DFT results

| Crystal | Symmetry | Case | Method | Remark | net reaction energy per atom removed [eV] |
|---|---|---|---|---|---|
| bulk ScF3 | Pm-3m | etch reaction ScF3(s) + DME(g) → ScF3(DME)(g) (DME = 1,2-dimethoxyethane) | r2SCAN+rVV10 | - | 1.76 |
| bulk solid NiF<sub>2</sub> | P42/mnm | etch reaction NiF2(s) + 2 H(Me2amd)(g) → Ni(Me2amd)2(g) + 2 HF(g) (Me2amd = N,N'-dimethylacetamidinate) | rev-vdW-DF2//r2SCAN+rVV10 | only r2SCAN+rVV10 has a lab check's verdict | 1.25 |
| bulk solid LaCl<sub>3</sub> | P63/m | etch reaction LaCl3(s) + 2 CF3COOH(g) → LaCl(CF3COO)2(g) + 2 HCl(g) | r2SCAN+rVV10 | - | 3.07 |
| bare (110) surface of rutile SnO<sub>2</sub> | - | reaction Sn* + 4 iPrOH(g) → Sn vacancy holding 4 H + Sn(OiPr)4(g) at a top Sn atom (originally bonded to 5 O), in-plane supercell area: 1.29 nm2 | RPBE//r2SCAN+rVV10 | r2SCAN+rVV10 missed its lab check on which materials etch; sensitive to the slab's thickness | 0.00 |
| CdF2(111) | - | reaction Cd* + 2 F* + 2 SiI4(g) → Cd vacancy + CdI2(g) + 2 SiFI3(g) at a top Cd atom (originally bonded to 7 F), 1.50 nm² cell | rev-vdW-DF2//r2SCAN+rVV10 | r2SCAN+rVV10 missed its lab check on which materials etch | 0.44 |
| amorphous-state ZrF<sub>4</sub> | - | reaction Zr* + 4 F* + 2 NH3(g) → Zr vacancy + ZrF4(NH3)2(g) at a top Zr atom (originally bonded to 6 F), in-plane supercell area: 1.39 nm2 | HSE06-D3(BJ)//r2SCAN+rVV10 | not checked against measurements; one site of one small amorphous model | 0.94 |
| fluorinated (-111) facet of m-ZrO<sub>2</sub> carrying 18.0 F per square nanometre | - | reaction Zr* + 4 F* + 2 SiH4(g) → Zr vacancy + ZrH2F2(g) + 2 SiH3F(g) at a top Zr atom (originally bonded to 6 F; already out on the surface, 6.4 Å from its lattice site), with surface reconstruction, 1.33 nm² surface cell | r2SCAN+rVV10 | this method missed its lab check on which materials etch; the surface has many rebuilt forms, and lower ones may exist; the surface is metastable, as it has a lower form | 4.85 |
| bulk solid InF<sub>3</sub> | R-3c | etch reaction InF3(s) + 3 Htfac(g) → In(tfac)3(g) + 3 HF(g) (tfac = trifluoroacetylacetonate) | rev-vdW-DF2//r2SCAN+rVV10 | only r2SCAN+rVV10 has a lab check's verdict | 1.55 |
| CuCl<sub>2</sub>(001) | - | reaction Cu* + 2 Cl* + PEt3(g) → Cu vacancy + CuCl2(PEt3)(g) at a top Cu atom (originally bonded to 4 Cl), in-plane supercell area: 1.67 nm2 | rev-vdW-DF2//r2SCAN+rVV10 | not checked against measurements; a lower magnetic state may exist; its electronic state is in doubt | 0.97 |
| GaF<sub>3</sub>(01-12) surface with one added formula unit of GaF<sub>3</sub> | - | reaction Ga* + 3 F* + 2 Zn(C2H5)2(g) → GaF(C2H5)2(g) + 2 ZnF(C2H5)(g) at the added Ga atom (originally bonded to 6 F), in-plane supercell area: 2.01 nm2 | ωB97M-V//r2SCAN+rVV10 | r2SCAN+rVV10 missed its lab check on which materials etch | 1.91 |
| HfF<sub>4</sub>(100) surface with one added formula unit of HfF<sub>4</sub> | - | reaction Hf* + 4 F* + 3 CH3OH(g) → HfF(OCH3)3(g) + 3 HF(g) at the added Hf atom (originally bonded to 6 F), in-plane supercell area: 1.52 nm2 | r2SCAN+rVV10 | this method missed its lab check on which materials etch | 3.43 |
| CuI(110) | - | reaction Cu* + I* + 2 PMe3(g) → Cu vacancy + CuI(PMe3)2(g) at a top Cu atom (originally bonded to 3 I), in-plane supercell area: 1.52 nm2 | rev-vdW-DF2//r2SCAN+rVV10 | not checked against measurements; includes a rearrangement of the surface; the vacancy's form may be peculiar to r2SCAN+rVV10 | 0.08 |
| bulk FeF3 | R-3c | etch reaction FeF3(s) + HCl(g) → FeF2Cl(g) + HF(g) | r2SCAN+rVV10 | - | 2.66 |
| amorphous-state HfOF<sub>2</sub> | - | reaction Hf* + 4 F* + HCOOH(g) → Hf vacancy + HfF3(HCOO)(g) + HF(g) at a top Hf atom (originally bonded to 6 F), in-plane supercell area: 1.39 nm2 | HSE06-D3(BJ)//r2SCAN+rVV10 | r2SCAN+rVV10 missed its lab check on which materials etch; one site of one small amorphous model | 2.74 |
| α-AlF<sub>3</sub>(01-12) at the pentacoordinated surface site | - | reaction Al* + 3 F* + 2 N2H4(g) → Al vacancy + AlF3(N2H4)2(g) at a top Al atom (originally bonded to 5 F), in-plane supercell area: 1.92 nm2 | HSE06-D3(BJ)//r2SCAN+rVV10 | not checked against measurements | 2.42 |
| LaF<sub>3</sub>(0001) | - | reaction La* + 3 F* + 2 PEt3(g) → La vacancy + LaF3(PEt3)2(g) at a top La atom (originally bonded to 9 F), in-plane supercell area: 1.33 nm2 | HSE06-D3(BJ)//r2SCAN+rVV10 | not checked against measurements | 4.01 |